Within r2SCAN meta-GGA, W2B2C in Imm2 is found to have a calculated density of 13.93 g cm⁻³, an average distance from each atom to its closest neighbor of 1.931 Å, a cell parameter a of 2.992 Å, a b of 3.136 Å, a c of 10.19 Å and an average nearest-neighbor distance for boron atoms of 1.715 Å. Within PBEsol+DMFT, Nb₂NiSi₂ in #12 is found to have a largest local d moment surviving at long times in the paramagnet of 0.028 μB, a largest instantaneous d-shell moment m_inst of 1.723 μB and a ratio of the quasiparticle effective mass to the band mass of 1.117. Within HSE06 hybrid DFT, CaB₂C₂ in #140 is found to have a reciprocal of the direction-averaged inverse hole effective mass of 0.480 mₑ, a G_VRH of 101.7 GPa, a Hill Young's modulus EH of 246.0 GPa, a c11 of 445.0 GPa, a c12 of 233.4 GPa and a c13 of 14.42 GPa. Within r2SCAN meta-GGA, Fe6Pd3PtNi4 in P1 is found to have a net magnetic moment μ of 1.59 μB/atom. Zr6GaAl in P-6m2 was studied in SG4, where its mean density of states in a window of roughly ±0.4 eV centred on EF equals 0.918 states/eV per atom. Within MACE-MPA-0 (machine-learned potential), Y₂Sc₃SiTe₅ in #12 is found to have an average volume per atom of 29.0 Å³/atom. Within DFT (PBEsol), TiTa₄NbGe₃ in #146 (remark: doubtful: the cell is unstable against strain in DFT) is found to have a c11 of 177.7 GPa, a c12 of 144.2 GPa, a c13 of 149.9 GPa, a c33 of 243.0 GPa and a c44 of 63.26 GPa. Within DFT (PBEsol), AlGa3O4 in C2 (remark: doubtful) is found to have a reciprocal of the direction-averaged inverse hole effective mass of 0.731 mₑ. As measured, CuTa2O6 (phase not stated) has a band gap of 2.4 eV (approximate). Within HISS, copper(II) tantalate in #71 (remark: doubtful) is found to have a theoretical largest gap near EF of 3.992 eV. Within r2SCAN+D3(BJ)-ATM, the (010) surface of Zn2SnSiN4 in Pmn21 (11.2 Å film) is found to have an electron affinity χ of 3.83 eV. Within DD-RSH-CAM, a selenium substitutional on oxygen in Cu₂CdO₄ in #88 (12.5% Se-doped) is found to have a theoretical largest gap near EF of 1.642 eV and a theoretical HOMO-LUMO energy gap ΔEHL of 1.642 eV. Within r2SCAN meta-GGA, a hafnium substitutional on calcium in grossite calcium dialuminate (1/4 substitution) is found to have a cell parameter a of 13.04 Å, a b of 8.976 Å, a c of 5.356 Å, an average of the 5 shortest interatomic distances from the doping site of 2.209 Å and an atomic volume change ΔΩ/Ω0 of -0.050 %.